Simulation summary

Task: estimate the PBEsol result for a neutral Cl vacancy (VCl) in a sheet of CrOCl (chromium(III) oxychloride) (supercell of 24 atoms) (remark: doubtful).
Answer: E_vac − E_VBM 5.50 eV

Q: What does PBE give for a (100) slab of orthorhombic Al2BN3 [Cmc2_1, orthorhombic] (film thickness 8.9 Å)?
A: The conduction band minimum below the vacuum level is 2.17 eV.

Experimentally, W (bcc, Im-3m) has a mean surface energy of 2.8 J/m².
Task: estimate the RPBE result for a (110) slab of body-centered cubic tungsten (film thickness 17.9 Å) (remark: doubtful: it includes the strain energy of another functional's geometry).
Answer: surface energy γ 3.04 J m⁻²

Q: What does r2SCAN give for a neutral Ti antisite on the vanadium site (Ti_V) in orthorhombic VTiGe4 [F222, orthorhombic] (36-atom supercell, elemental reference states)?
A: The E_form is -0.96 eV.

Task: estimate the WC result for rhombohedral KCsGe2I6 [R3m, rhombohedral] (remark: doubtful: the cell and its end members may not have kept one structure).
Answer: E_mix (ref. CsGeI3 and KGeI3, both R3m) 0.097 meV atom⁻¹

Task: estimate the AM05 result for hexagonal ordered Ta0.4Nb0.6N [P-6m2, hexagonal].
Answer: density of states N(E) averaged over approximately E_F ± 0.4 eV 0.101 states/eV per atom

Task: estimate the PBE result for a (101) slab of tetragonal Ta2Si (ditantalum silicide) [I4/mcm, tetragonal] (film thickness 3.9 Å) (remark: doubtful: it includes the strain energy of another functional's geometry).
Answer: surface energy γ 2.58 J m⁻²

Q: What does r²SCAN+D4 give for monoclinic Mg2GaAlIn2O8 [Pm, monoclinic] (remark: doubtful: it includes the strain energy of another functional's geometry)?
A: The E_mix (ref. InGaMgO4 and InAlMgO4, both R3m) is -0.832 meV atom⁻¹.

Q: What does LDA give for a neutral N vacancy (VN) in rhombohedral ordered Zr0.5Ti0.5N [R-3m, rhombohedral] (28-atom supercell, elemental reference states) (remark: doubtful: it includes the strain energy of another functional's geometry)?
A: The E_form is 3.50 eV.

Task: estimate the PBEsol result for Hf2TiC3 [Cmmm].
Answer: density of states N(E) averaged over approximately E_F ± 0.4 eV 0.151 states/eV per atom

Q: What does PBEsol give for a neutral Ge vacancy (VGe) in a sheet of GeSb2Te4 (GST124) (28-atom supercell, elemental reference states)?
A: The E_form is 1.46 eV.

Q: What does PBEsol give for a neutral S vacancy (VS) (site 2 of 2) in hexagonal MgS (magnesium sulfide) [P6_3mc, hexagonal] (supercell of 32 atoms)?
A: The calculated maximum bandgap in the neighbourhood of the Fermi energy is 1.625 eV and the calculated energy of the lowest unoccupied state relative to the highest occupied state is 1.625 eV.

Task: estimate the r2SCAN result for SrCaZn4P4 [C2/m].
Answer: calculated electronic band gap 1.10 eV

Q: What does PET-OMat-S (machine-learned potential) give for orthorhombic AlY2N3 [Immm, orthorhombic]?
A: The Voigt–Reuss–Hill shear modulus is 89.73 GPa and the E_Hill is 227.3 GPa.

Task: estimate the r2SCAN result for monoclinic IrNi5Pd2Si8 [Cm, monoclinic].
Answer: atomic volume 13.0 Å³/atom

Task: estimate the PBE result for ScAl4InN6 [Cm].
Answer: formation energy per atom -0.92 eV/atom